Simulation summary

| Formula | Symmetry | Case | Method | Remark | Result |
|---|---|---|---|---|---|
| Ge3Si5 | Pm | Ge-site Sb (site 2 of 3), 1 in every 12 substituted | PBEsol | doubtful | substitution energy 0.8 eV |
| arsenopyrite-type RuSbS | - | (001) surface plane, thickness t = 11.5 Å | PBEsol | - | mean distance to the nearest neighbour 2.369 Å; distance between the film's outermost nuclei 9.733 Å; shortest distance between two atoms 2.239 Å |
| Sc2Al | P63/mmc | (10-10) surface, 16.8 Å film | PBEsol | - | surface energy 1.6 J/m2 |
| MoGeSi | P21/m | - | PET-OMAD-S (machine-learned potential) | - | volume 15 Å³/atom |